Simulation summary

hydroxylated monoclinic ZrO2(-111) surface (4.5 bridging OH/nm²), surface Zr atom (bonded to 6 O; 1.9 Å below the adsorbate-free surface's top heavy atom) beside reacted Ta(NMe2)5 (turned into C10H31N5Ta (with H from the slab, on O)), surface concentration Γ = 0.75 nm⁻² | PBEsol ΔSCF on r2SCAN+rVV10 geometries (remark: its lab check passed, but had no case like this; its calibration, in a metal, may not carry over; other products may be lower; less sure for a transition metal in a compound) | Zr 3d5/2 core ionization energy (relative to the vacuum level of the surface with no adsorbate, calibrated using one experimental peak) 185.79 eV